NiO/Ni(111)
functional: optB88-vdW//rev-vdW-DF2
remark: the same calculation in rev-vdW-DF2 missed its lab check on binding energies
harmonic free energy of adsorption at 10 Pa and 200 °C: -2.79 eV
harmonic free energy of adsorption at 10 Pa and 300 °C: -2.54 eV
harmonic free energy of adsorption at 10 Pa and 400 °C: -2.28 eV